According to r2SCAN, one chlorine atom introduced into the amorphous Ta50N32O18 structure (in one cell, at the highest saddle of the easiest endless path, with nearby atoms Ta 2.30, Ta 2.33, Ta 2.45, N 2.48, N 2.62, Ta 2.65, Ta 2.90 Å away) (remark: a learned potential made the glass; no mode is imaginary here, as the unstable one also moves the host) has a vibrational frequency of Cl in the fixed host (lowest of three modes) of 116 cm⁻¹, a vibrational frequency of Cl in the fixed host (middle of three modes) of 355 cm⁻¹ and a vibrational frequency of Cl in the fixed host (highest of three modes) of 440 cm⁻¹. At the r2SCAN+rVV10 level, the band of the symmetric Ru-N stretch of NH2 bonded to two Ru (one mode per cell) at the reacting site before the step NH2* → NH* + H* (earlier: NH2 is adsorbed alone) on pristine Ru(0001) slab (1.0 nm² supercell) (remark: such values missed their lab check in r2SCAN+rVV10) shows a harmonic wavenumber of 510 cm-1 and a harmonic wavenumber with D in place of H of 482 cm-1. At the r2SCAN with HSE06 band edges level, Ir on Nb's site in B-Nb2O5 [C2/c] (remark: spin-orbit coupling matters here, and is left out; less sure for a partly filled d or f shell; a charge may not be stable; the host's gap is unsure) shows a transition level above valence band (-1/-2) of 2.57 eV and a transition level below conduction band (-1/-2) of 1.49 eV. According to r2SCAN+rVV10, Sr on Mo's site in 2H-MoTe2 [P63/mmc] has a Bader charge of the Sr atom (defect charge -2) of 1.23 e. At the LDA level, polar orthorhombic (Pca21) HfO2 with Sc on 9.38% of the cation sites and V on 9.38% of the cation sites (stress-free, one quasi-random Hf26Sc3V3O64 cell, single domain, axis 1 the long one and 3 along the polarization as counted from fluorite) (remark: not checked against measurements) shows an elastic constant C44 of 82 GPa, an elastic constant C55 of 41 GPa and an elastic constant C66 of 107 GPa. At the r2SCAN+rVV10 level, the tetragonal polymorph of ZrO2 (P42/nmc) (on a (011) polar-phase template at +2% epitaxial strain, each phase in its own minimum-energy orientation) (remark: this method missed its lab check) shows an energy relative to the polar Pca21 film of 39.3 meV per formula unit. At the harmonic transition-state theory on RPBE//rev-vdW-DF2 level, the reaction Ir(cod)(Cp)* + O* → Ir(cyclo[CCHCHCHCH])(cod)* + OH* on Ir(100) (cod: 1,5-cyclooctadiene) (remark: a lower minimum lies just before the saddle) shows a log10 of the forward rate constant in s⁻¹ (200 °C, per site at unit coverages) of 6.9, a log10 of the forward rate constant in s⁻¹ (300 °C, per site at unit coverages) of 7.9 and a log10 of the forward rate constant in s⁻¹ (400 °C, per site at unit coverages) of 8.6. At the HSE06 level, an Er-on-As substitution in α-As2Te3 (4i Wyckoff site, 6 Te neighbours, mean distance 2.87 Å) (remark: this charge state isn't settled) shows a distance from the Er atom to its nearest neighbour, Te (charge 0) of 2.99 Å and a displacement of the Er atom from the lattice site (charge 0) of 0.15 Å. At the rev-vdW-DF2 level, adsorbed SiH2F on the silicon-terminated (210) surface of HfSi (indexed with b < c < a) shows a shortest bond from adsorbate Si to surface Si of 2.34 Å, a shortest bond from adsorbate Si to surface Hf of 2.70 Å, a shortest bond from adsorbate H to surface Hf of 2.07 Å, a F-Si bond length within the adsorbate of 1.61 Å and a longest Si-H bond length within the adsorbate of 1.59 Å. At the r2SCAN ΔSCF on r2SCAN+rVV10 geometries level, an N atom (bonded to H and 2 C, and to Mo of the surface) of intact adsorbed HNEtMe on pristine molybdenum (110) substrate (θ = 0.89 nm⁻²) (remark: not checked against measurements) shows a core-level N 1s binding-energy shift (relative to N bonded to H and 2 C in gaseous HNEtMe, after adding the adsorbate-free surface's work function) of -0.10 eV, an initial-state part of the N 1s shift (relative to N bonded to H and 2 C in gaseous HNEtMe, after adding the adsorbate-free surface's work function) of 2.79 eV and a final-state (screening) part of the N 1s shift (relative to N bonded to H and 2 C in gaseous HNEtMe, after adding the adsorbate-free surface's work function) of -2.89 eV. According to HSE06+D3(BJ), interstitial H near the interface of amorphous HfO2 on monolayer WSe2 (5.6 Å into the amorphous HfO2 from interface 2, bonded to 1 O at charge +1, bonded to 3 Hf at charge -1) (remark: one site in one model; one charge is only metastable; this method missed its lab check) has a transition level above valence band of amorphous HfO2 (0/-1) of 2.06 eV and a transition level below conduction band of amorphous HfO2 (0/-1) of 3.50 eV. At the HSE06-D3(BJ)//r2SCAN+rVV10 level, the ligand transfer F* + TiCl4 → Cl* + TiFCl3, which hands Cl to a top Al atom (originally bonded to 3 O and 3 F; already with 2 Cl in place of as many F) on α-Al2O3(0001) slab with a fluorinated surface holding 15.3 F per nm² (surface unit cell of 1.37 nm²) (remark: not checked against measurements; a state may be metastable) shows a reaction energy (from the separated reactants to the separated products, in the surface's lowest form found) of 1.06 eV. At the PBEsol ΔSCF on r2SCAN+rVV10 geometries level, a C atom (bonded to O and 2 C, and to O of the surface) of intact adsorbed hexafluoroacetylacetone (enol) on hydroxylated wurtzite ZnO(0001) with a bridging OH density of 5.6 × 10¹⁴ cm⁻² (θ = 0.92 nm⁻²) (remark: not checked against measurements; the slab has an unscreened polarization field; a bond of the surface opens) shows a core-level C 1s binding-energy shift (relative to C bonded to O and 2 C in gaseous Hhfac, 1.31, 1.36 and 1.52 Å from its heavy neighbours) of -2.81 eV. At the PBEsol level, wurtzite AlN:O with 6.25% anion-site substitution and 2.08% of cation sites vacant for charge compensation ((0001) film at +2% biaxial strain, Al47N45O3 cell, uniform polarization reversal through the layered hexagonal structure) (remark: not checked against measurements) shows a switching barrier of 227.7 meV per formula unit and an energy of the reversed state relative to the start, with the dopants left in place of 0.0 meV per formula unit. According to PW6B95-D3(BJ)//ωB97X-D3(BJ), the gas-phase ligand exchange Al(CH3)2Cl + Al(N(CH3)2)3 → Al(N(CH3)2)(CH3)2 + Al(N(CH3)2)2Cl (remark: not checked against measurements) has a reaction enthalpy at 298 K of -6.6 kJ/mol. According to HSE06-D3//r2SCAN+rVV10, SiH2Cl2 on GaN(10-10) capped by one F per surface Ga and one H per surface N (coverage 1.01 per nm², reacted: split into SiH2FCl (with F from the surface, unbound) and Cl (on Ga), 1 Si-Cl bond opened) (remark: not checked against measurements; other products may be lower) has a reactive adsorption energy from the gas (negative if exothermic) of -1.41 eV. According to HSE06, an adatom of F on free-standing monolayer WSe2 (2H) under 2% biaxial tension has a highest stable charge of 1 e and a lowest stable charge of -1 e. At the r2SCAN level, TaAl3 [I4/mmm, No. 139] (tI8 D0₂₂, shear loading on (110) toward [1-10], all other stresses relaxed) shows a true shear stress (at 1.4% shear strain) of 1.17 GPa, a true shear stress (at 3.5% shear strain) of 2.93 GPa, a true shear stress (at 7% shear strain) of 5.80 GPa, a true shear stress (at 10.5% shear strain) of 8.36 GPa and a true shear stress (at 14% shear strain) of 10.3 GPa. At the r2SCAN + transition-state theory level, oxygen vacancy in amorphous indium–gallium oxide (In:Ga atomic ratio 1:5) (simulation cell of 180 atoms, sample ID 7) (remark: a learned potential made the glass; not checked against measurements) shows a log10 of the diffusivity's Arrhenius prefactor in cm²/s (charge +2, 100 to 400 °C) of -3.1. According to HISS, a B interstitial defect in C [Fd-3m, No. 227] (net spin moment: 0 μB for charge -1, 1 μB for charge -2, metastable defect configuration for charge -1) (remark: the same atoms are lower as another defect; a lower electronic state was found; such values missed their lab check) has an emission width at 0 K (hole capture at charge -2) of 0.32 eV. At the ωB97M-V//r2SCAN+rVV10 level, a neutral Pb atom on Si's site in clean Si(001)-2×1 terminated by a monolayer of Sb (surface cell area 2.36 nm²) (remark: r2SCAN+rVV10 missed its lab check; includes a rearrangement of the surface) shows a segregation energy from the ninth atomic layer to the third atomic layer (under a dimer row) (negative if favourable) of 0.22 eV. At the rev-vdW-DF2 level, an adlayer of atomic Cl on Al/Cu-terminated η2-CuAl(001) (axes b < c < a) (1.23 nm² surface supercell) (remark: the surface itself rearranges) shows a work function (8.1 per nm²) of 5.60 eV, a mean Bader charge per adsorbate (8.1 per nm²) of -0.79 e, a work function (9.7 per nm²) of 5.22 eV and a mean Bader charge per adsorbate (9.7 per nm²) of -0.78 e. At the rev-vdW-DF2 level, an ordered monolayer of the phosphonic acid C6H7O3P (R-PO(OH)2 → RPO3H* + H*, R = phenyl, H* on a surface anion) on bare tetragonal SrTiO3(001), SrO-ended (surface density 2.2 molecules per nm², 2 in each cell) (remark: this kind of calculation missed its lab check; protons moved, so the layer isn't quite the equation's product; includes a rearrangement of the surface) shows a monolayer thickness (from the uncoated surface's top atom to the molecules', not counting H) of 6.5 Å. At the r2SCAN+rVV10 level, the reaction O-H* + NiCp2 → O-Ni(C5H5)* + CpH (first ligand exchange) on hydroxylated monoclinic HfO2(-111) with 2.3 terminal and 2.3 bridging OH/nm² (surface cell area 1.31 nm²) (remark: the saddle may be that of another motion) shows a zero-point correction to the activation barrier (from an intermediate) of -0.17 eV and a zero-point correction to the transition-state energy (relative to the separated reactants) of -0.02 eV. According to r2SCAN, an O atom (bonded to 1 In and 3 Zn; 3.52 Å from the defect) at an O vacancy with one H 3.7 Å away (charge -1; as H on metal; the missing O was bonded to 1 In and 2 Zn; the metals nearest to the vacant site are Zn at 1.7 Å, In at 1.8 Å, Zn at 1.8 Å, Zn at 3.0 Å and In at 3.4 Å) in non-crystalline In-Zn oxide of metal composition In:Zn = 2:1 (remark: not checked against measurements; a learned potential made the glass; it may ionize in a larger cell; metals trap two of the electrons, and in HSE06 such forms are almost never as stable as charge +1; without the cell's charged background, about 0.2 eV higher per unit of positive charge; with the core hole its sign may differ) has an initial-state O 1s binding-energy shift (relative to its element's mean in the defect-free film) of -0.01 eV and an initial-state O 1s binding-energy shift (relative to the same atom without the defect) of -0.02 eV. At the RPBE on r2SCAN+rVV10 geometries level, a shorted capacitor of polar (Pca21) HfO2 (001) between VO2-ended SrVO3(001) electrodes (8 cation planes thick, cubic perovskite SrVO3 strained to fit the film, abrupt single-domain model, polarization counted from cubic fluorite) (remark: the same calculation in r2SCAN+rVV10 missed its lab check; the electrode is strained by up to 7.2%; an electrode reconstructed; sensitive to spin; includes any change in the interface's bonding) shows a change in the electron barrier on polarization switching (pointing away from the electrode minus toward it) of -0.83 eV. At the HSE06 on r2SCAN geometries level, an O atom (bonded to 3 In and 1 Ga; 3.17 Å from the defect) at interstitial H (charge -1; as H on metal; nearest metals Zn at 1.6 Å, In at 1.9 Å, In at 2.8 Å, Ga at 3.1 Å and In at 3.4 Å) in amorphous In-Ga-Zn oxide (In:Ga:Zn = 3:2:1) (remark: such values missed their lab check; a learned potential made the glass; usually not the lowest form at this charge; includes a lasting rearrangement of the glass) shows a quadrupole coupling C_Q of ¹⁷O of -2.75 MHz. At the LDA level, polar orthorhombic (Pca21) HfO2 with Lu on 6.25% of the cation sites and compensating vacancies on 1.56% of the O sites ((111)-oriented film at 0% epitaxial strain, biaxial, one Hf30Lu2O63 special quasirandom structure, uniform switching through the Pbcm phase, oxygen ions passing through the cation planes) (remark: not checked against measurements) shows a switching barrier of 168.9 meV per formula unit, an energy of the reversed state relative to the start, with the dopants left in place of 2.3 meV per formula unit and a spontaneous polarization (half the charge switched along c) of 66.9 μC/cm². According to LAK on r2SCAN geometries, a Zn atom (bonded to 4 O; 3.40 Å from the defect) at interstitial H (charge +1; as a hydroxyl; nearest metals Zn at 2.3 Å, Ga at 2.5 Å, Ga at 2.6 Å, Zn at 2.7 Å and Ga at 3.1 Å) in In-Ga-Zn oxide (amorphous, 1:3:6 metal atomic ratio) (remark: such values missed their lab check; a learned potential made the glass) has a quadrupole coupling C_Q of ⁶⁷Zn of 19.2 MHz. At the ωB97M-V//r2SCAN+rVV10 level, the reaction Ni(NH3)* + NH3(g) → Ni(NH3)2* at a top Ni atom (originally bonded to 5 F) on (110)-oriented NiF2 surface (surface unit cell of 1.20 nm²) (remark: not checked against measurements) shows a reaction energy of the ligand's uptake of -0.15 eV. At the r2SCAN level, interstitial N at the coherent twin boundary on (112) in Nb [Im-3m] (after sliding sideways from the ideal structure) shows a Bader charge of N (on the lowest site in the fault) of -1.72 e, a distance from N to its nearest atom (on the lowest site in the fault) of 1.999 Å, a Bader charge of N (far from the fault) of -1.73 e, a distance from N to its nearest atom (far from the fault) of 2.012 Å and a relaxation volume (far from the fault) of 7.6 Å³. At the HSE06 level, O on B's site beside O on N's site in free-standing monolayer h-BN (remark: the same atoms are lower as another defect; the conduction band edge is a weakly bound state; such values missed their lab check) shows a transition level below conduction band (+1/0) of 5.76 eV and a transition level below conduction band (0/-1) of 0.84 eV.